DFT results

Formula	Symmetry	Case	Theory	Remark	Result
Nb3Ir	Pm-3n	Cu substituting for Nb, 1 in 24	r2SCAN	-	unit-cell parameter a 5.131 Å; average distance from the dopant site to its 14 nearest neighbors 2.961 Å; volumetric strain based on volume per atom -1.102 %
AlAsGaSb	Cm, No. 8	substitutional germanium impurity at the gallium site (site 1 of 3), 1 out of 9	r2SCAN	-	calculated largest gap near EF 0.286 eV; calculated electronic gap between occupied and empty levels 0.000 eV
AsPS8Sc2	P1, No. 1	-	vdW-DF2	-	hole eff. mass (directional harmonic avg.) 1.622 m_e; E_mix (ref. ScPS4 and ScAsS4, both P-1) 2.742 meV atom⁻¹
HfZrCSb	P-3m1	-	r2SCAN	-	D(E) averaged from about 0.2 eV below to about 0.2 eV above EF 0.456 states/eV per atom
calcium manganese bromide Ca2MnBr6	C2/m, No. 12	-	HSE12s	-	conduction-band effective mass 0.36 m_e
MnCoPtGa intermetallic	-	thin (110)-oriented layer, thickness ≈ 8 Å, Fe substituted for the outermost Co	r2SCAN	-	magnetization M 1.58 μB per atom
Cd2Pb5Se2Te5	Cm, No. 8	substitutional antimony impurity at the tellurium site (site 4 of 5), 1 out of 15	r2SCAN+rVV10	-	calculated largest gap near EF 0.446 eV; calculated electronic gap between occupied and empty levels 0.000 eV
Au3Ag4In2 intermetallic	C2/m, No. 12	(001) face, slab thickness = 8.2 Å	r2SCAN	doubtful	D(E) averaged from about 0.2 eV below to about 0.2 eV above EF 0.340 states/eV per atom